{"formula": "a-HfOF2", "case": "reaction Hf* + NH3(g) → Hf(NH3)* at a top Hf atom (originally bonded to 6 F), 1.39 nm² surface cell", "xc": "rev-vdW-DF2//r²SCAN+rVV10", "remark": "not checked against measurements; a state may be metastable; one site of one small amorphous model", "energy of reaction for ligand uptake [eV]": -1.28}
{"formula": "m-ZrO2(-111) fluorinated to 18.0 F per nm²", "case": "reaction Zr(hfac)* + F* + Hhfac(g) → Zr(hfac)2* + HF(g) at a top Zr atom (originally bonded to 6 F; already out on the surface, 6.4 Å from its lattice site), with surface reconstruction, 1.33 nm² surface cell", "xc": "r²SCAN+rVV10", "remark": "not checked against measurements; crowded by its periodic images; the last uptake includes an O atom's return to its site; the surface has many rebuilt forms, and lower ones may exist; the surface is metastable, as it has a lower form", "energy of reaction for ligand uptake [eV]": -0.74}
{"formula": "β-PbF2 (111) surface", "case": "reaction Pb(Me2amd)* + F* + H(Me2amd)(g) → Pb(Me2amd)2* + HF(g) (Me2amd = N,N'-dimethylacetamidinate) at a top Pb atom (originally bonded to 7 F), 1.35 nm² surface cell", "xc": "r²SCAN+rVV10", "remark": "not checked against measurements; may include a rearrangement of the surface", "energy of reaction for ligand uptake [eV]": 0.77}
{"formula": "6-fold site of α-AlF3(01-12)", "case": "reaction Al(NMe2)* + F* + Ga(NMe2)3(g) → Al(NMe2)2* + GaF(NMe2)2(g) at a top Al atom (originally bonded to 6 F), 1.92 nm² surface cell", "xc": "HSE06-D3(BJ)//r²SCAN+rVV10", "remark": "not checked against measurements; a state may be metastable", "energy of reaction for ligand uptake [eV]": 0.65}
{"formula": "ScF3(100) at its fivefold site", "case": "reaction Sc* + N2H4(g) → Sc(N2H4)* at a top Sc atom (originally bonded to 5 F), 1.62 nm² cell", "xc": "ωB97M-V//r²SCAN+rVV10", "remark": "not checked against measurements; includes a rearrangement of the surface", "energy of reaction for ligand uptake [eV]": -2.04}
{"formula": "amorphous SiO2 containing 1.4 free OH per nm²", "case": "reaction Si* + Htfac(g) → Si(tfac)* + H* (on O) (tfac = trifluoroacetylacetonate) at a top Si atom (originally bonded to 4 O), 1.45 nm² surface cell", "xc": "RPBE//r²SCAN+rVV10", "remark": "not checked against measurements; one patch of a glass that a learned potential made; the site is in a strained three-membered ring; the surface is metastable, as it has a lower form", "energy of reaction for ligand uptake [eV]": -0.27}
{"formula": "LaCl3(10-10)", "case": "reaction La(dmae)* + Cl* + Hdmae(g) → La(dmae)2* + HCl(g) (dmae = 2-dimethylaminoethoxide) at a top La atom (originally bonded to 8 Cl), 1.96 nm² surface cell", "xc": "ωB97M-V//r²SCAN+rVV10", "remark": "not checked against measurements", "energy of reaction for ligand uptake [eV]": -0.09}
{"formula": "fluorinated β-Ga2O3(010), θ(F) = 11.6 nm⁻²", "case": "reaction Ga* + F* + NH3(g) → Ga(NH2)* + HF(g) at a top Ga atom (originally bonded to 3 F and 2 O), 1.37 nm² surface cell", "xc": "ωB97M-V//r²SCAN+rVV10", "remark": "not checked against measurements; the surface is metastable, as it has a lower form", "energy of reaction for ligand uptake [eV]": -0.49}
{"formula": "chlorinated m-HfO2(-111) with 9.2 Cl/nm²", "case": "reaction Hf(SCH3)2* + Cl* + CH3SH(g) → Hf(SCH3)3* + HCl(g) at a top Hf atom (originally bonded to 4 O and 3 Cl), 1.31 nm² surface cell", "xc": "ωB97M-V//r²SCAN+rVV10", "remark": "not checked against measurements; includes the strain of a crowded layer; may include a rearrangement of the surface", "energy of reaction for ligand uptake [eV]": 0.34}
{"formula": "Y2O3 (bixbyite), (111) surface, no adsorbates", "case": "reaction Y(CH3COO)* + CH3COOH(g) → Y(CH3COO)2* + H* (on O) at a top Y atom (originally bonded to 5 O), 1.94 nm² surface cell", "xc": "r²SCAN+rVV10", "remark": "not checked against measurements; a state may be metastable", "energy of reaction for ligand uptake [eV]": -2.14}
{"formula": "bare rutile GeO2(110)", "case": "reaction Ge(hfac)* + Hhfac(g) → Ge(hfac)2* + H* (on O) at a top Ge atom (originally bonded to 5 O), 1.43 nm² cell", "xc": "RPBE//r²SCAN+rVV10", "remark": "not checked against measurements; a state may be metastable; sensitive to the slab's thickness", "energy of reaction for ligand uptake [eV]": 1.55}
{"formula": "MnCl2(10-14)", "case": "reaction Mn(CNCH3)* + CNCH3(g) → Mn(CNCH3)2* at a top Mn atom (originally bonded to 5 Cl), 1.58 nm² surface cell", "xc": "HSE06-D3(BJ)//r²SCAN+rVV10", "remark": "not checked against measurements; a state may be metastable", "energy of reaction for ligand uptake [eV]": -0.58}
{"formula": "FeCl2(10-14)", "case": "reaction Fe(NH3)* + NH3(g) → Fe(NH3)2* at a top Fe atom (originally bonded to 5 Cl), 1.50 nm² surface cell", "xc": "HSE06-D3(BJ)//r²SCAN+rVV10", "remark": "not checked against measurements", "energy of reaction for ligand uptake [eV]": -0.71}
{"formula": "clean (111) surface of CuO", "case": "reaction CuCl2* + NH3(g) → CuCl2(NH3)* at a top Cu atom (originally bonded to 3 O), 1.39 nm² surface cell", "xc": "rev-vdW-DF2//r²SCAN+rVV10", "remark": "not checked against measurements; a state may be metastable; its electronic state is in doubt; r2SCAN+rVV10 distorts this crystal's cell", "energy of reaction for ligand uptake [eV]": -0.65}
{"formula": "Ni(111) (one adatom)", "case": "reaction NiCl2* + N2H4(g) → NiCl2(N2H4)* at the added Ni atom (originally bonded to 3 Ni), 1.30 nm² surface cell", "xc": "RPBE//r²SCAN+rVV10", "remark": "not checked against measurements; a state may be metastable", "energy of reaction for ligand uptake [eV]": -0.43}
{"formula": "HfF4(100)", "case": "reaction Hf* + F* + H2O(g) → Hf(OH)* + HF(g) at a top Hf atom (originally bonded to 6 F), 1.52 nm² cell", "xc": "ωB97M-V//r²SCAN+rVV10", "remark": "not checked against measurements", "energy of reaction for ligand uptake [eV]": 0.18}
{"formula": "CuCl(110)", "case": "reaction Cu* + Cl* + Htfac(g) → Cu(tfac)* + HCl(g) (tfac = trifluoroacetylacetonate) at a top Cu atom (originally bonded to 3 Cl), 1.60 nm² surface cell", "xc": "ωB97M-V//r²SCAN+rVV10", "remark": "not checked against measurements; the whole slab distorted, so it may not be the real surface", "energy of reaction for ligand uptake [eV]": 0.70}
{"formula": "CoCl2(10-14) with one added CoCl2 unit", "case": "reaction Co(hfac)* + Cl* + Hhfac(g) → Co(hfac)2* + HCl(g) at the added Co atom (originally bonded to 4 Cl), 1.49 nm² cell", "xc": "HSE06-D3(BJ)//r²SCAN+rVV10", "remark": "not checked against measurements", "energy of reaction for ligand uptake [eV]": 0.11}
{"formula": "exposed (100) plane of delta-phase ZnCl2", "case": "reaction Zn* + SMe2(g) → Zn(SMe2)* at a top Zn atom (originally bonded to 4 Cl), 1.82 nm² surface cell", "xc": "HSE06-D3(BJ)//r²SCAN+rVV10", "remark": "not checked against measurements", "energy of reaction for ligand uptake [eV]": -0.74}
{"formula": "CuCl2(001)", "case": "reaction Cu(SCH3)* + Cl* + CH3SH(g) → Cu(SCH3)2* + HCl(g) at a top Cu atom (originally bonded to 4 Cl), 1.67 nm² surface cell", "xc": "RPBE//r²SCAN+rVV10", "remark": "not checked against measurements; a lower magnetic state may exist; its electronic state is in doubt", "energy of reaction for ligand uptake [eV]": 0.00}
{"formula": "HfF4(-111)", "case": "reaction HfCl3* + F* + SiCl4(g) → HfCl4* + SiFCl3(g) at a top Hf atom (originally bonded to 6 F), 1.78 nm² surface cell", "xc": "RPBE//r²SCAN+rVV10", "remark": "not checked against measurements; a state may be metastable", "energy of reaction for ligand uptake [eV]": 0.48}
{"formula": "a-ZrF4", "case": "reaction Zr* + PMe3(g) → Zr(PMe3)* at a top Zr atom (originally bonded to 6 F), 1.39 nm² surface cell", "xc": "r²SCAN+rVV10", "remark": "not checked against measurements; one site of one small amorphous model", "energy of reaction for ligand uptake [eV]": -1.50}
{"formula": "MgF2(110)", "case": "reaction Mg(C2H5)* + F* + Zn(C2H5)2(g) → Mg(C2H5)2* + ZnF(C2H5)(g) at a top Mg atom (originally bonded to 5 F), 1.58 nm² surface cell", "xc": "HSE06-D3(BJ)//r²SCAN+rVV10", "remark": "not checked against measurements", "energy of reaction for ligand uptake [eV]": 2.47}
{"formula": "GaF3(01-12) surface with one added formula unit of GaF3", "case": "reaction Ga(OCH3)* + F* + CH3OH(g) → Ga(OCH3)2* + HF(g) at the added Ga atom (originally bonded to 6 F), 2.01 nm² surface cell", "xc": "ωB97M-V//r²SCAN+rVV10", "remark": "not checked against measurements; a state may be metastable", "energy of reaction for ligand uptake [eV]": -0.23}